CaGa2Te4 (No. 66), (131) facet by r2SCAN+rVV10 → γ_surf 0.40 J/m^2
Lu2MgS4 (No. 227), (310) facet by r2SCAN+rVV10 → γ_surf 0.97 J/m^2
NiGe2 (Cmce), (311) surface, no spin by RPBE → γ_surf 0.64 J/m^2
TiRhAs (Pnma), (101) surface by DFT-r2SCAN → γ_surf 1.77 J/m^2